| Crystal | Space group | Case | Method | Remark | Result |
|---|---|---|---|---|---|
| HfSeH$_2$ | R$\bar{3}$m | two-dimensional (2D) nanosheet, 3-layer stack | r²SCAN+D3(BJ) | - | energy of cleavage 0.42 J m-2 |
| indium bismuth telluride InBiTe$_2$ | R$\bar{3}$m | (11$\bar{2}$0) facet, 4.5 Å thick layer | GGA-PBEsol | - | surface energy γ 0.32 J m-2 |
| Ba2Pt6BSb | R-3m | neutral Ba interstitial, 30-atom cell | HSE | - | density of electronic states g(E) within roughly 0.4 eV on either side of the Fermi level 0.304 states/eV per atom |
| intermetallic Ba$_6$CaMg(100) | I4/mmm | 15.9 Å thick layer | DFT-LDA | doubtful: it includes the strain energy of another functional's geometry | surface energy γ 0.61 J m-2 |
| intermetallic Ni$_7$RhAl$_8$ | I4/mmm | dopants close together | GGA-PBEsol | - | density of electronic states g(E) within roughly 0.4 eV on either side of the Fermi level 0.448 states/eV per atom |
| Sr$_2$TiO$_3$F$_2$(100) | P4/nmm | 5.6 Å thick layer | BEEF-vdW | - | conduction band minimum below the vacuum level 2.88 eV |
| lanthanum bismuth aluminum oxide LaBiAl$_2$O$_6$ | Imm2 | Si dopant on a Bi site (Si$_\text{Bi}$), 1/4 substitution | r²SCAN | doubtful: the result may have an error that comes from the set-up or the analysis | highest spin moment of any atom 0.194 Bohr magnetons |
| CuBS$_2$ | P2$_1$ | - | r²SCAN | - | unit cell dimension a 3.921 Å; b lattice parameter 4.744 Å; c-axis lattice parameter 6.795 Å; mass per unit volume 3.641 g/cm³; mean NN distance 1.921 Å; lattice parameter β (conventional cell) 92.23 degrees |
| scandium indium aluminum nitride ScInAlN$_3$ | C2/c | - | GGA-PBEsol | - | E$_f$ -0.95 eV per atom |
| Ti5Zn2Al | I4/mmm | - | GGA-PBEsol | - | compression modulus 120 GPa |
| iron aluminum germanide Fe$_3$AlGe | R$\bar{3}$m | (10$\bar{1}$1) facet, 8.4 Å thick layer | GGA-PBEsol | - | density of electronic states g(E) within roughly 0.2 eV on either side of the Fermi level 0.769 states/eV per atom; degree of spin polarisation around E$_F$ -25.06 %; highest spin moment of any atom 2.066 Bohr magnetons |
| B5P2As2Sb | R3m | Bi substituting for As (site 2 of 2), 1 in 6 | r²SCAN | - | energy of substitution 2.46 eV |